We ran rev-vdW-DF2 on HI on iridium(111) with a Me-amd precoverage of 2.5 per nm² (1.61 nm² cell, Me-amd: N,N'-dimethylacetamidinate) and found that its net charge of the adsorbed species by Bader analysis is -0.07 e, its change in work function due to adsorption is 0.11 eV and its ω_max of the adsorbate (harmonic) is 1833 cm-1. We ran rev-vdW-DF2 on CCHCO(ads) on Pt(111) and found that its net charge of the adsorbed species by Bader analysis is -0.23 e, its ΔΦ_ads at an area of 1.29 nm² per adsorbate is -0.07 eV and its ω_max of the adsorbate (harmonic) is 3045 cm-1. We ran rev-vdW-DF2 on Rh(acac)(cod) adsorbed on Rh(211) precovered with 11.2 B per nm² (1.78 nm² cell, acac: acetylacetonate, cod: 1,5-cyclooctadiene) (remark: the surface itself rearranges) and found that its net charge of the adsorbed species by Bader analysis is -0.66 e, its change in work function due to adsorption is -1.08 eV and its ω_max of the adsorbate (harmonic) is 3033 cm-1. We ran rev-vdW-DF2 on Ni(dmap) adsorbed on Ni/Si-terminated NiSi(111) precovered with 10.4 O per nm² (1.54 nm² cell, dmap: 1-dimethylamino-2-propoxide) (remark: the surface itself rearranges; the layer rearranges into a lower form than its reference; the layer has a lower arrangement that the search missed; may include a further rebuilding of the surface) and found that its net charge of the adsorbed species by Bader analysis is -0.50 e, its change in work function due to adsorption is -1.61 eV and its ω_max of the adsorbate (harmonic) is 3072 cm-1. When HNMe2 adsorbed on bare amorphous Al2O3 (coverage 0.90 per nm², intact) is calculated with r2SCAN+rVV10 (remark: one small patch, and a learned potential made the glass), the net charge of the adsorbed species by Bader partitioning is 0.02 e and the vacuum level shift upon adsorption is -1.35 eV. When H* on Si-terminated Mo3Si(110) with I preadsorbed at a coverage of 5.9 nm⁻² (slab cell with a surface area of 1.35 nm²) is calculated with rev-vdW-DF2, the net charge of the adsorbed species by Bader analysis is -0.36 e, the change in work function due to adsorption is 0.00 eV and the ω_max of the adsorbate (harmonic) is 1309 cm-1. We ran rev-vdW-DF2 on AlCl3 on Al/Ni-terminated NiAl(110) with preadsorbed Cp (3.7 nm⁻²) (slab cell with a surface area of 1.64 nm²) (remark: an adsorbed state may be short-lived) and found that its net charge of the adsorbed species by Bader analysis is -0.07 e, its change in work function due to adsorption is 1.07 eV and its ω_max of the adsorbate (harmonic) is 522 cm-1. When chd adsorbed on Mo(110) precovered with 1.1 PhMe per nm² (1.75 nm² cell, chd: 1,3-cyclohexadiene) is calculated with rev-vdW-DF2, the net charge of the adsorbed species by Bader analysis is -1.05 e, the change in work function due to adsorption is -0.34 eV and the ω_max of the adsorbate (harmonic) is 2946 cm-1. We ran rev-vdW-DF2 on SiH2N(CH3)2 adsorbed on Si-terminated NiSi2(111) precovered with 15.6 Si per nm² (1.15 nm² cell) (remark: the surface itself rearranges; the layer rearranges into a lower form than its reference) and found that its net charge of the adsorbed species by Bader analysis is -0.32 e, its change in work function due to adsorption is -1.17 eV and its ω_max of the adsorbate (harmonic) is 3023 cm-1. When SiH2Cl2 on Si-terminated tetragonal WSi2(112) with 14.5 preadsorbed O atoms per nm² (slab cell with a surface area of 1.24 nm²) is calculated with rev-vdW-DF2 (remark: the surface itself rearranges; it may split as it lands; the layer has a lower arrangement that the search missed; may include a further rebuilding of the surface), the net charge of the adsorbed species by Bader analysis is 0.05 e, the change in work function due to adsorption is -0.64 eV and the ω_max of the adsorbate (harmonic) is 2233 cm-1. When Si3H8_ad on the CoSi(100) facet terminated by both Co and Si and already bearing PF3 at a surface density of 4.3 nm⁻² (slab cell with a surface area of 1.17 nm²) is calculated with rev-vdW-DF2, the net charge of the adsorbed species by Bader analysis is 0.11 e, the change in work function due to adsorption is -0.23 eV and the ω_max of the adsorbate (harmonic) is 2198 cm-1. We ran rev-vdW-DF2 on SiH2CH3 adsorbed on Si-terminated CoSi2(111) precovered with 1.8 PF3 per nm² (1.12 nm² cell) and found that its net charge of the adsorbed species by Bader analysis is -0.08 e, its change in work function due to adsorption is -0.44 eV and its ω_max of the adsorbate (harmonic) is 3031 cm-1. When SiH2CH3 on Si-terminated tetragonal MoSi2(112) with 19.4 preadsorbed Mo atoms per nm² (slab cell with a surface area of 1.24 nm²) is calculated with rev-vdW-DF2 (remark: the surface itself rearranges; the layer rearranges into a lower form than its reference; an adsorbed state may be short-lived), the net charge of the adsorbed species by Bader analysis is -0.53 e, the change in work function due to adsorption is 0.15 eV and the ω_max of the adsorbate (harmonic) is 3027 cm-1. When the O3 adsorbate on Ru(10-15) precovered with ethylcyclopentadienyl at an areal density of 1.8 nm⁻² (slab cell with a surface area of 1.69 nm²) is calculated with rev-vdW-DF2 (remark: includes a transfer of charge that depends on the cell, and is probably overstated; an adsorbed state may be short-lived; only a state on top of the layer, and a chemisorbed one may have been missed; it may split as it lands), the net charge of the adsorbed species by Bader analysis is -0.59 e, the change in work function due to adsorption is 0.82 eV and the ω_max of the adsorbate (harmonic) is 1036 cm-1. We ran rev-vdW-DF2 on CH2NH2* on Al/Cu-terminated η2-CuAl(001), Miller indices in the b < c < a setting and found that its net charge of the adsorbed species by Bader analysis is -0.81 e, its ΔΦ_ads at an area of 1.23 nm² per adsorbate is -0.43 eV and its ω_max of the adsorbate (harmonic) is 3331 cm-1. When Zr(NMe2)4 adsorbed on bare monoclinic HfO2(001) (not dissociated, surface concentration 0.95E14 cm-2) is calculated with r2SCAN+rVV10 (remark: partly dissociated, with a bond stretched by over 18%; the clean slab may have lower forms), the net charge of the adsorbed species by Bader partitioning is 0.17 e and the vacuum level shift upon adsorption is -1.15 eV. We ran rev-vdW-DF2 on Cp adsorbed on Si-terminated HfSi(210) (axes b < c < a) and found that its net charge of the adsorbed species by Bader analysis is -0.52 e, its ΔΦ_ads at an area of 1.07 nm² per adsorbate is -0.26 eV and its ω_max of the adsorbate (harmonic) is 3154 cm-1. When SiH3 on Si-terminated NbSi2(10-12) with 5.2 I atoms per nm² preadsorbed (slab cell with a surface area of 1.53 nm²) is calculated with rev-vdW-DF2 (remark: the layer rearranges into a higher form than its reference, and a lower one may exist; an adsorbed state may be short-lived), the net charge of the adsorbed species by Bader analysis is -0.14 e, the change in work function due to adsorption is 0.13 eV and the ω_max of the adsorbate (harmonic) is 2182 cm-1. We ran r2SCAN+rVV10 on GaMe3 adsorbed on α-cristobalite SiO2(101) with 4.9 Cl per nm² (not dissociated, surface concentration 0.61E14 cm-2) (remark: at best metastable, as a reacted form is lower in r2SCAN+rVV10) and found that its net charge of the adsorbed species by Bader partitioning is 0.00 e and its vacuum level shift upon adsorption is 0.04 eV. We ran rev-vdW-DF2 on Si3H8 adsorbed on Si-terminated IrSi(011) (axes b < a < c) precovered with 4.4 PF3 per nm² (1.57 nm² cell) and found that its net charge of the adsorbed species by Bader analysis is 0.05 e, its change in work function due to adsorption is 0.04 eV and its ω_max of the adsorbate (harmonic) is 2162 cm-1. When MgCp2 adsorbed on hydroxylated bixbyite In2O3(111), with 3.4 bridging OH per nm² (not dissociated, surface concentration 0.56E14 cm-2) is calculated with r2SCAN+rVV10 (remark: partly dissociated, with a bond stretched by over 18%; a bond of the surface opens), the net charge of the adsorbed species by Bader partitioning is 0.18 e and the vacuum level shift upon adsorption is 0.39 eV. When AlCl3* on Al/Rh-terminated RhAl(110) precovered with 3.0 PF3/nm² (A = 1.01 nm²) is calculated with rev-vdW-DF2, the net charge of the adsorbed species by Bader analysis is -0.07 e, the change in work function due to adsorption is 0.50 eV and the ω_max of the adsorbate (harmonic) is 517 cm-1. We ran rev-vdW-DF2 on SiH3SiH2(ads) on TaSi2(10-12) (Si-term., 3.9 N(CH3)2/nm² preadsorbed) (slab cell with a surface area of 1.53 nm²) (remark: the surface itself rearranges; an adsorbed state may be short-lived) and found that its net charge of the adsorbed species by Bader analysis is -0.56 e, its change in work function due to adsorption is 0.01 eV and its ω_max of the adsorbate (harmonic) is 2151 cm-1. We ran r2SCAN+rVV10 on Si2Cl6 on clean Al(111) (not dissociated, surface concentration 0.91E14 cm-2) (remark: partly dissociated, with a bond stretched by over 18%; at best metastable, as a reacted form is lower in r2SCAN+rVV10; some Bader basins are ill defined) and found that its net charge of the adsorbed species by Bader partitioning is -1.71 e.